Computed values

| Formula | Case | Theory | Remark | Initial-state O 1s binding-energy shift (relative to its element's mean in the defect-free film) [eV] | Initial-state O 1s binding-energy shift (relative to the same atom without the defect) [eV] |
|---|---|---|---|---|---|
| amorphous InGaZnO_x (In/Ga/Zn molar ratio 2/1/2) | O atom (bonded to 1 In, 1 Ga and 1 Zn; 2.56 Å from the defect) at an O vacancy (charge +2; the missing O was bonded to 2 In and 1 Zn; nearest metals In at 2.1 Å, In at 2.4 Å, Zn at 2.7 Å, Ga at 3.1 Å and Zn at 3.4 Å) | r²SCAN | not checked against measurements; a learned potential made the glass; without the cell's charged background, about 0.2 eV higher per unit of positive charge; with the core hole its sign may differ | 0.05 | 0.39 |